Simulation summary

| formula | space group | method | theoretical bandgap [eV] |
|---|---|---|---|
| MgZn5S4Te2 | R3 | LDA | 1.48 |